Simulation summary

PET-OMat-S (machine-learned potential) run on IrPdNi2Si4 in #6 finished: min. optical phonon freq. at Γ (imag. as negative) = 109.3 cm^-1
DFT (r2SCAN) run on InAlNAs in #25 finished: min. optical phonon freq. at Γ (imag. as negative) = 115.1 cm^-1
DFT (PBE) run on ScBiAl2O6 in #146, under uniaxial strain of +0.8% in the [0001] direction finished: min. optical phonon freq. at Γ (imag. as negative) = 128.7 cm^-1, one-third of the trace of the high-frequency dielectric tensor = 5.216, polarization-averaged long-wavelength refractive index = 2.284, refractive index difference ne − no = -0.025
SevenNet-0 (machine-learned potential) run on NaReS4 in #141 (remark: doubtful: it relaxed to a cell whose proportions differ from the given one's by over 8%) finished: min. optical phonon freq. at Γ (imag. as negative) = -75.02 cm^-1